Compound, Symmetry, System, Theory, Conduction-band effective mass [m_e]
thallium bismuth telluride (TlBiTe2), #166, carriers: electrons, "HSE06 with spin-orbit coupling where it matters, over all directions", 0.15